Simulation summary

an As dangling bond (backed by two Ga and one As) near the interface of Al2O3 on As-terminated GaAs(001), 1.6 Å into the GaAs from interface 2, the lower As-terminated (001) face of GaAs against Al2O3, total charge 0, reaction: As• + H2 → As-H + H
functional: HSE06
remark: one path at one site in one model; the bonds that change differ from those named; the released atom ends up bonded, not free; not checked against measurements
activation energy for the reverse reaction, Ea,r: 0.30 eV

the gas-phase dissociation WO2(NMe2)2 → WO(NMe2)2 + O
functional: B2GP-PLYP-D3(BJ)//ωB97X-D3(BJ)
remark: not checked against measurements
D_0: 7.28 eV

diamond (carbon), substitutional Mg dopant, -2 charge state, 1 × 10²⁰ defects per cm³, excluding phonon scattering by free carriers
functional: HSE06 (partly with r²SCAN force constants) + T-matrix and Boltzmann transport
remark: the same calculation in r2SCAN missed its lab check on dopants that give free carriers; from a small supercell, whose images affect the defect strongly
κph at 300 K for a 20 nm phonon-boundary scattering length: 61.8 W/(m K)
κph at 300 K for a 100 nm phonon-boundary scattering length: 161 W/(m K)
κph at 300 K for a 1000 nm phonon-boundary scattering length: 323 W/(m K)

fcc Cu(111) / one sheet of graphene / fcc Cu(111) junction, listed from the bottom up, strained by up to 1.3%, close-packed rows parallel, the two leads aligned, taking the sheet's zigzag rows
functional: PBEsol + Landauer transport
remark: the same calculation in r2SCAN missed its lab check on sharp joins of pure metals; an idealized interface
AR: 17.9 fΩ m²
average electron reflection coefficient: 95.3 %
conductance per area from the Landauer formula: 0.05317 ×10¹⁵ S/m²

interstitial Ag in amorphous W4N, atom relaxed after insertion at the largest voids, unweighted mean over sites
functional: r2SCAN
remark: this method missed its lab check; a learned potential made the glass; the glass settled further at some sites; single hops understate the barrier to diffusion
lowest single-hop migration barrier: 2.47 eV
formation energy of the saddle-point configuration of the lowest-barrier hop, with μ_Ag = E(bulk Ag): 4.36 eV

atomic O adsorbed on α-cristobalite SiO2(101) with 2.4 OSiMe3 and 2.4 OH per nm², coverage of 0.61 nm⁻²
functional: r²SCAN+rVV10
remark: distant slab atoms move, so it may depend on the cell's size; one of several forms of this termination; at best metastable, as a reacted form is lower in r2SCAN+rVV10; a bond of the surface opens
distortion energy of the surface on adsorption: 3.47 eV
adsorbate-slab interaction energy, excluding deformation energies: -4.96 eV
change in nonlocal dispersion energy on adsorption: -0.08 eV
ΔE_ZPE on adsorption: 0.10 eV
highest harmonic ν̃ of the adsorbate: 945 1/cm

cyclo[C(CH2CH3)CH(O)CHCHCHCH]* + O* → cyclo[C(CH2CH2)CH(O)CHCHCHCH]* + OH* on Ru(10-15)
functional: optB88-vdW//rev-vdW-DF2
remark: not checked against measurements
energy change of the surface reaction, each species adsorbed on its own: 0.06 eV

Ca2MgPt2 (space group No. 71)
functional: PBEsol
a-axis length: 4.2991 Å
unit cell dimension b: 5.7719 Å
c: 8.6694 Å

V_O in a-InGaZnO4 (cooling rate 3 K/ps), number of atoms: 168, sample index: 8
functional: HISS + transition-state theory with r²SCAN prefactors
remark: a learned potential made the glass; not checked against measurements; corrected for the glass's own relaxation
log10 D_eff [cm²/s] (T = 100 °C, EF = CBM, trapping at q = 0): -25.7
log10 D_eff [cm²/s] (T = 200 °C, EF = CBM, trapping at q = 0): -20.1
log10 D_eff [cm²/s] (T = 300 °C, EF = CBM, trapping at q = 0): -16.4
log10 D_eff [cm²/s] (T = 400 °C, EF = CBM, trapping at q = 0): -13.9

subsurface interstitial N under the Si-terminated C54-TiSi2(111) surface, axes a < b < c, 1.5 N atoms/nm², most stable site 2.15 to 4.3 Å deep
functional: RPBE on rescaled rev-vdW-DF2 geometries
remark: the same calculation in rev-vdW-DF2 missed its lab check on pure metals; the clean surface is partly reconstructed
ΔE_abs for NH3(g) → N(abs) + 3/2 H2(g) (negative if exothermic): 1.67 eV
E − E(N on surface): 1.64 eV

Ru(0001) substrate with a pseudomorphic Zn coating
functional: rev-vdW-DF2
remark: the same calculation in r2SCAN+rVV10 missed its lab check on wetting
formation energy per atom of monolayer 1 relative to the unstrained bulk metal (negative = wetting): -0.80 eV
energy cost per atom of growing monolayer 2 from strain-free bulk metal: -0.12 eV
energy cost per atom of growing monolayer 3 from strain-free bulk metal: -0.05 eV
change in surface energy on adding the first monolayer, relative to the bulk metal: -2.01 J m⁻²
binding energy per atom of the first monolayer relative to free atoms (positive = bound): 1.90 eV
energy per film atom to move the first monolayer from on top of the substrate to just below its top layer: 1.00 eV

YCoIn5 (space group No. 123), after r2SCAN structural relaxation
functional: LAK + Boltzmann transport with a constant mean free path
remark: the same calculation in r2SCAN missed its lab check
ordinary Hall coefficient R0 at 295 K in a weak field parallel to a (negative for electron-like carriers): 4.17 ×10⁻¹⁰ m³/C
low-field ordinary Hall coeff. (295 K, B ∥ c, n-type negative): -2.81 ×10⁻¹⁰ m³/C
295 K ordinary Hall coeff. (low field, avg. over directions, − for electrons, + for holes): 1.85 ×10⁻¹⁰ m³/C